First-principles data

Ge3 Pb2 Se1 Te4 (Imm2) by r2SCAN+rVV10 => formation energy -0.2 eV atom⁻¹
Hf1 Sb2 (P4/nmm) by vdW-DF-cx => formation energy -0.4 eV atom⁻¹
Ca1 P1 (P-6m2) by LAK (remark: doubtful: it includes the strain energy of another functional's geometry) => formation energy -1.2 eV atom⁻¹
Gd2 Mn1 Ni2 (Immm) by GGA-PBEsol => formation energy -0.2 eV atom⁻¹
Ca1 Fe2 Ir2 Si4 Sr1 (C222) by PET-OMat-S (machine-learned potential) => formation energy -0.7 eV atom⁻¹
Ir1 Rh3 (Pm-3m) by GGA-PBEsol => formation energy 0.0 eV atom⁻¹
Ni1 Ru1 Ta2 (P4/mmm) by HSE06 => formation energy -0.3 eV atom⁻¹
LuRhF6 (R-3) by HSE06 => formation energy -3.0 eV atom⁻¹
La2 Se3 (R-3c) by GGA-PBEsol => formation energy -1.9 eV atom⁻¹; vs observed: La2 Se3 (I-43d): formation enthalpy = -223 kcal/mol, or -1.93 eV/atom (298 K)
I1 In2 La1 O4 (P4/mmm) by AM05 => formation energy -1.8 eV atom⁻¹
Ba1 Br4 Cl4 Sr3 (I4mm) by r²SCAN => formation energy -2.7 eV atom⁻¹
Ca1 Cd1 P4 Sn2 (I-4) by r²SCAN => formation energy -0.4 eV atom⁻¹
Al5 Co1 (Pmmm) by HSE06 => formation energy 0.0 eV atom⁻¹
La2Ni2Sn (Immm) by GGA-PBEsol => formation energy -0.5 eV atom⁻¹
LuRuZn2 (I4/mmm) by HSE06 (remark: doubtful: it includes the strain energy of another functional's geometry) => formation energy -0.4 eV atom⁻¹
Cs1 H2 Rb1 Se2 (Pm) by GGA-PBEsol => formation energy -0.7 eV atom⁻¹
Mo4RuAlN2 (P-6m2) by GGA-PBEsol => formation energy -0.2 eV atom⁻¹
Si3 Sn5 (Cm) by PET-OMat-S (machine-learned potential) => formation energy 0.1 eV atom⁻¹
Nb1 S8 Ta2 V1 (Pmm2) by r2SCAN+D3(BJ) => formation energy -1.2 eV atom⁻¹
Ag1 Cu2 Sb1 Se4 (I-42m) by GGA-PBEsol => formation energy -0.1 eV atom⁻¹
Ag4 Pd1 Pt1 Y6 (I4/mmm) by GGA-PBEsol => formation energy -0.6 eV atom⁻¹
Ga1 Pt6 Sb1 (Fm-3m) by GGA-PBEsol => formation energy -0.3 eV atom⁻¹
Pd3Sn (Pmmn) by BLYP (remark: doubtful: it includes the strain energy of another functional's geometry) => formation energy -0.3 eV atom⁻¹
Al1 Na1 Se2 (P-3m1) by r²SCAN => formation energy -1.2 eV atom⁻¹
Mn2CoSn (F-43m) by LDA => formation energy 0.1 eV atom⁻¹
Au1 Lu1 Y2 Zn2 (P-3m1) by r²SCAN => formation energy -0.6 eV atom⁻¹
Al1 Ga1 Hg1 Se2 (C2/m) by LDA (remark: doubtful: it includes the strain energy of another functional's geometry) => formation energy -0.4 eV atom⁻¹
C6 Nb1 Ta4 Ti1 (P3m1) by rSCAN => formation energy -0.8 eV atom⁻¹
Ca4 Ir1 La4 Ru1 (I4/mmm) by optB88-vdW => formation energy -0.2 eV atom⁻¹
Be3 Cd1 S2 Te2 (Pm) by GGA-PBEsol => formation energy -0.6 eV atom⁻¹
Co2 Ni1 Sn2 (R3m) by r²SCAN => formation energy 0.3 eV atom⁻¹
WIr5 (Cmmm) by r2SCAN+SOC => formation energy -0.2 eV atom⁻¹